Simulation summary

- Cs4SnO4 (cesium tin oxide) (P21/c), 119Sn Mössbauer spectroscopy: r2SCAN+rVV10 isomer shift against CaSnO3 or SnO2 (Sn) 0.66 mm/s, quadrupole splitting (Sn) 0.18 mm/s, field gradient Vzz (Sn) 1.93 ×10²¹ V/m², field gradient's asymmetry (Sn) 0.99
- MgIr2Sn intermetallic (P4/mmm), 119Sn Mössbauer spectroscopy: r2SCAN meta-GGA isomer shift against CaSnO3 or SnO2 (Sn) 1.00 mm/s, quadrupole splitting (Sn) 0.31 mm/s, field gradient Vzz (Sn) -3.68 ×10²¹ V/m², field gradient's asymmetry (Sn) 0.00
- CaIr3Sn2 intermetallic (P6/mmm), 119Sn Mössbauer spectroscopy: r2SCAN meta-GGA isomer shift against CaSnO3 or SnO2 (Sn) 1.42 mm/s, quadrupole splitting (Sn) 1.24 mm/s, field gradient Vzz (Sn) -15.0 ×10²¹ V/m², field gradient's asymmetry (Sn) 0.00
- TlCuSnTe3 (P21/m), 119Sn Mössbauer spectrum: r2SCAN+rVV10 isomer shift against CaSnO3 or SnO2 (Sn) 2.17 mm/s, quadrupole splitting (Sn) 0.23 mm/s, field gradient Vzz (Sn) -2.69 ×10²¹ V/m², field gradient's asymmetry (Sn) 0.30
- TbRhSn intermetallic (P-62m), 119Sn Mössbauer spectroscopy: r2SCAN meta-GGA isomer shift against CaSnO3 or SnO2 (Sn) 1.71 mm/s, quadrupole splitting (Sn) 0.59 mm/s, field gradient Vzz (Sn) -7.08 ×10²¹ V/m², field gradient's asymmetry (Sn) 0.23
- La2Au3SnGe4 (P-4m2), 119Sn Mössbauer spectrum: r2SCAN meta-GGA isomer shift against CaSnO3 or SnO2 (Sn) 2.34 mm/s, quadrupole splitting (Sn) 1.44 mm/s, field gradient Vzz (Sn) -17.4 ×10²¹ V/m², field gradient's asymmetry (Sn) 0.00
- Ca2SnO4 (calcium orthostannate) (Cmce), 119Sn Mössbauer spectroscopy: r2SCAN meta-GGA isomer shift against CaSnO3 or SnO2 (Sn) 0.09 mm/s, quadrupole splitting (Sn) 0.66 mm/s, field gradient Vzz (Sn) -7.71 ×10²¹ V/m², field gradient's asymmetry (Sn) 0.48
- SnCaS2F (P4/nmm), 119Sn Mössbauer spectroscopy: r2SCAN+rVV10 isomer shift against CaSnO3 or SnO2 (Sn) 2.41 mm/s, quadrupole splitting (Sn) 1.39 mm/s, field gradient Vzz (Sn) -16.7 ×10²¹ V/m², field gradient's asymmetry (Sn) 0.00